Simulation summary

r²SCAN+U+rVV10 gives Cr(OH)2F·H2O (P21) a chain–chain binding energy E$_{bind}$ of 321 meV/Å and an E$_{bind}$ of chains excluding the dispersion term E$_{disp}$ of 231 meV/Å.
DFT (r2SCAN) gives Cu2 Mg1 S2 (P-3m1) an ε$_{elec}$ from r2SCAN of 7.48.
DFT (PBE) predicts that As2 Cr1 Sr1 (P2$_1$/m) has a crystal density of 5.35 g cm⁻³, a formation energy with respect to competing phases of 43 meV per atom, a cohesive energy (E$_{coh}$) of 3.52 eV per atom and a D(E$_F$) of 0.53 per eV per atom.
GLLB-SC gives CsLiSn2 (Fd-3m) a calculated GLLB-SC direct–fundamental gap difference of 0.18 eV.
hybrid DFT (HSE06) gives ordered PtSe$_{0.25}$S$_{0.75}$ (P-4m2) a calculated E$_g$^dir of 1.58 eV.
hybrid DFT (HSE06) predicts that Cs1 K2 Lu3 O6 (Cmcm) has a calculated E$_g$^dir of 5.05 eV, a crystal density of 7.11 g cm⁻³ and a formation energy with respect to competing phases of 12 meV per atom.
DFT (r2SCAN) gives Bi1 Ir1 La1 O6 (P2$_1$) a net magnetic moment μ of 0.00 μB/atom.
r²SCAN+U gives Cs3Fe2O3F3 (Cm) a maximum local magnetic moment of 3.68 μB, a magnetization of 0.00 T and an energy change from FM to the most stable non-FM ordering of -329 meV per magnetic atom.